Computed values

We ran PET-OMat-S (machine-learned potential) on rhombohedral Be4ZnTe5 (R-3m) and found that its formation enthalpy is 0.1 eV per atom.

When Fe3Pt2PdNi2 (Pmmm) is calculated with LDA (remark: doubtful: it includes the strain energy of another functional's geometry), the formation enthalpy is -0.1 eV per atom.

We ran rVV10 on tetragonal ordered ZrTaTe0.25Se0.75 (I4mm) and found that its formation enthalpy is -0.7 eV per atom.

When tetragonal ordered InP0.2As0.8 (I4/mmm) is calculated with PET-OMat-S (machine-learned potential), the formation enthalpy is 0.0 eV per atom.